DFT results

Formula & System & Functional & Remark & Result \\
\hline
MoO₂Cl₂ on fluorinated rutile SnO₂(110) (4.7 terminal F and 4.7 bridging F per nm²) & adsorbed without dissociation, 0.78/nm² & r2SCAN+rVV10 & at best metastable, as a reacted form is lower in r2SCAN+rVV10 & net QTAIM charge of the adsorbate 0.10 e; ΔE_vac on adsorption -0.34 eV \\
CH₃N(C)CH* on Rh(111) & - & rev-vdW-DF2 & - & net atoms-in-molecules (AIM) charge of the adsorbate -0.20 e; ΔWF on adsorption, 1.01 nm² per adsorbate -1.17 eV; largest harmonic frequency of the adsorbed species 3054 1/cm \\
EtCp adsorbed on Al-terminated RuAl(100) & - & rev-vdW-DF2 & - & net atoms-in-molecules (AIM) charge of the adsorbate -0.82 e; ΔWF on adsorption, 1.07 nm² per adsorbate 0.03 eV; largest harmonic frequency of the adsorbed species 3106 1/cm \\
cyclo[C(CCH₃)CCHCHCH](ads) on NiSi₂(111), Si-terminated & - & rev-vdW-DF2 & - & net atoms-in-molecules (AIM) charge of the adsorbate -1.82 e; ΔWF on adsorption, 1.15 nm² per adsorbate -0.49 eV; largest harmonic frequency of the adsorbed species 3126 1/cm \\
SiH2(NHtBu)2 adsorbed on bare Cu(111) & adsorbed without dissociation, 0.67/nm² & r2SCAN+rVV10 & - & net QTAIM charge of the adsorbate 0.00 e; adsorption-induced work function change -1.15 eV \\
Mo(CO)6 adsorbed on Mo(110) precovered with 9.1 CO per nm² & 1.75 nm² cell & rev-vdW-DF2 & - & net atoms-in-molecules (AIM) charge of the adsorbate -2.40 e; work function change upon adsorption, ΔΦ -0.28 eV; largest harmonic frequency of the adsorbed species 2064 1/cm \\
TaCl₅/NiAl(110) adsorption system with a bare substrate & adsorbed without dissociation, 1.08/nm² & r2SCAN+rVV10 & - & net QTAIM charge of the adsorbate -1.19 e; adsorption-induced work function change 0.59 eV \\
thiophene adsorbed on α-cristobalite SiO2(101) with 4.9 single silanols per nm² & adsorbed without dissociation, 0.61/nm² & r2SCAN+rVV10 & - & net QTAIM charge of the adsorbate 0.05 e; ΔE_vac on adsorption -0.25 eV \\